Computed values

| crystal | space group | functional | volume [Å³ per atom] |
|---|---|---|---|
| SrPbMg2O2S2 | P3m1, trigonal | rVV10 | 20.6 |